Calculated properties

RuRh2Pt in P4mm, (110) surface, 7.6 Å film; PBEsol; surface energy σ: 2.82 J m⁻²
IrSiTa in Pnma, substitutional Al on the Si site (Al(Si)), 1 in 8; r2SCAN; substitutional energy: 0.74 eV
MoSe₂Te₂W in Cm, two-dimensional crystal, 1 layer; LDA; EA: 4.02 eV
Mg2Y3Au2AgIn in Amm2; PBEsol; D(E) averaged from about 0.2 eV below to about 0.2 eV above EF: 0.713 states/eV per atom
Br₆CdCsY (112̄0) in P312, 14.3 Å film; optB88-vdW; calculated minimum direct band gap: 2.950 eV
Au₂Ca₃Zn₉ in C2/m, neutral interstitial Au (Auᵢ), 28-atom cell; r2SCAN; maximum atomic displacement in the host lattice: 2.005 Å
ZrAg5 in C2/m; r2SCAN+SOC (remark: doubtful: it includes the strain energy of another functional's geometry); E_f: 0.01 eV atom⁻¹
LaNi₃Zn₂ (110) in Cmcm, 12.2 Å film; HSE06 (remark: doubtful: it includes the strain energy of another functional's geometry); surface energy σ: 1.21 J m⁻²
BFe (100) in Cmcm, 8.5 Å film; PBEsol; work function φ: 4.74 eV; vs measured: BFe (Pnma): work function 3.6 eV
Ca2PtP, (010) film, about 9 Å thick (on the ordered crystal's own axes), with Ba for the outermost Ca; PBEsol; work function φ: 2.50 eV
Mg₄SbSn in P4/mmm, neutral Sb on the Sn site (Sb(Sn)), 48-atom cell; r2SCAN (remark: doubtful); D(E) averaged from about 0.4 eV below to about 0.4 eV above EF: 0.396 states/eV per atom
alpha-B; HSE06; calculated VBM–CBM gap: 2.12 eV; vs measured: B (β, R-3m): band gap 1.5 eV (300 K)
AsSbSiZn in I2₁2₁2₁; PBEsol; isotropic aggregate VS: 2.705 km/s; ΘD (elastic): 310.0 K
CsAsF4 in C2, (100) surface, 7.6 Å film; r2SCAN; surface energy σ: 0.10 J m⁻²
Br₂Cl₄K₂Ru in I4/mmm; HSE06; calculated VBM–CBM gap: 0.00 eV
FeScSi (100) in P4/nmm, 11.7 Å film; PBEsol+DMFT; calculated VBM–CBM gap: 0.00 eV